DFT results

Task: estimate the DFT-HSE06 result for MnNa4O4 in P-1, no. 2.
Answer: theoretical lowest direct bandgap 2.54 eV